First-principles data

## •Si≡O3 defect near the interface of SiO2 on Si-strained Si0.75Ge0.25(001), 3.6 Å into the amorphous SiO2 from interface 2, total charge 0, reaction: Si-Cl + H2O → Si-OH + HCl
r2SCAN+rVV10 + transition-state theory with a kT/h prefactor results
remark: one path at one site in one model; the reactants have a lower arrangement; not checked against measurements
log10 kf (kf in s⁻¹, ZPE-corrected) at 125 °C: -1.3
log10 kf (kf in s⁻¹, ZPE-corrected) at 400 °C: 4.7

## regular Si-N bond near the interface of nitrided SiO2 on Si(001), 1.5 Å into the amorphous SiO2 from interface 1, total charge 0, reaction: Si-N + HF → Si-F + H-N
RPBE + transition-state theory with a kT/h prefactor results
remark: one path at one site in one model; may include a change elsewhere in the stack; not checked against measurements
log10 kf (kf in s⁻¹, ZPE-corrected) at 125 °C: 5.6
log10 kf (kf in s⁻¹, ZPE-corrected) at 400 °C: 8.8
log10 of the ZPE-corrected reverse rate constant in s⁻¹ at 125 °C: -1.0
log10 of the ZPE-corrected reverse rate constant in s⁻¹ at 400 °C: 4.9